According to MS2, BiGeLiS3 [P3m1] has a CBM effective mass of 0.31 mₑ.

At the r2SCAN level, Cd3Mg2STe4 [Cm] shows a CBM effective mass of 0.16 mₑ.

According to rSCAN, O9Pb3Ti2Zr [P4/mmm] (at 3 GPa) has a CBM effective mass of 0.77 mₑ.

According to TASK, HfS3 [P21/m] (+3% uniaxial strain along [100], other dimensions held) has a CBM effective mass of 0.62 mₑ.

At the AM05 level, carobbiite (FK) shows a CBM effective mass of 0.55 mₑ.

According to r2SCAN, Be3CdSe3Te3Zn2 [Cm] has a CBM effective mass of 0.21 mₑ.

According to BEEF-vdW, La3LuO9Y2 [P3m1] has a CBM effective mass of 2.57 mₑ.

According to AM05, delafossite CuO2Sc [R-3m] has a CBM effective mass of 0.71 mₑ.

According to r2SCAN, ScLu2TaO7 [Cmcm] has a CBM effective mass of 1.08 mₑ.

At the PBEsol level, O6RaSb2 [P-31m] shows a CBM effective mass of 0.38 mₑ.

At the PBEsol level, ScGaNb2O8 [P-1] (+1.5% biaxial strain in the (010) plane) (remark: doubtful) shows a CBM effective mass of 2.94 mₑ.

At the HSE06 level, C4H7BrINS2 [Cc] shows a CBM effective mass of 3.67 mₑ.

At the rev-vdW-DF2 level, S2Se4W3 [P3m1] (+1% uniaxial strain along [11-20]) shows a CBM effective mass of 0.43 mₑ.

At the r2SCAN level, cubic AlP shows a CBM effective mass of 0.32 mₑ.

According to r2SCAN+rVV10, Pb2GeCl6 [C2/m] (on the lattice of Pb2GeBr6) has a CBM effective mass of 0.74 mₑ.

At the MGGAC level, Be2Cd3Se2Te3 [R3m] shows a CBM effective mass of 0.22 mₑ.

At the LAK level, Ca6Si2NF [Fm-3m] shows a CBM effective mass of 0.12 mₑ.

According to optB88-vdW, wurtzite CdSe [P6_3mc] (+2.4% uniaxial strain along [1-100], other dimensions held) has a CBM effective mass of 0.04 mₑ. Experimentally, unstrained CdSe (P63mc) has an electron mass of 0.13 m_e (mean value).

According to HSE06, SnGeSi2O8 [Pm] has a CBM effective mass of 0.36 mₑ.

At the PBEsol level, beta-Ga2Se3 (+2% uniaxial strain along [001], other dimensions held) shows a CBM effective mass of 0.13 mₑ.

At the HSE06+D3 level, C4H8N2O2Se [P-1] (at 1.5 GPa) (remark: doubtful) shows a CBM effective mass of 2.75 mₑ.

At the HISS level, Br5Ca4Sb [C2/m] (+1.5% uniaxial strain along [010]) shows a CBM effective mass of 0.48 mₑ.

At the PBEsol level, BaF6Sn [Fm-3m] (+1.6% biaxial strain in the (111) plane, other dimensions held) shows a CBM effective mass of 0.74 mₑ.

According to TASK, ordered Ga0.125Al0.875P0.25As0.75 [Pm] (-1% biaxial strain in the (100) plane) has a CBM effective mass of 0.32 mₑ.